Simulation summary

Formula, Symmetry, Method, ε_s, experiment
RbLiCrO₄, "P6₃, No. 173", DFT (r2SCAN), 5.7, -
Ca3SnSe4, P4/mmm, r2SCAN and r2SCAN+rVV10, 102.0, -
CsGdTe4, P4/nbm, r2SCAN+rVV10 and PBEsol, 14.0, -
Ga₄SnSe₇, "Pc, No. 7", r2SCAN and r2SCAN+rVV10, 14.8, -
Sr2Cu2CoO2S2, I4/mmm, r2SCAN and PBEsol+U, 17.4, -
ZnVO3, Cmcm, PBEsol+U, 8.4, -
antipolar orthorhombic hafnium(IV) oxide, -, DFT (r2SCAN), 20.7, HfO2 (phase not stated): static permittivity 25 (298 K)
Ca3Fe2Ge3O12, Ia-3d, r2SCAN+U and HSE06, 11.6, -